Calculated properties

Crystal; Space group; System; Theory; Result
BaB2GeO6; R-3; P substituting for O, 1 in 24; DFT (r2SCAN); "net spin moment of the cell 1 μB; largest spin moment on one atom 0.307 μB"
BeHgZn2Te4; #82; zinc-site gallium (Ga(Zn)) (site 2 of 2), 1/10 substitution; DFT (PBEsol); substitution energy 1.04 eV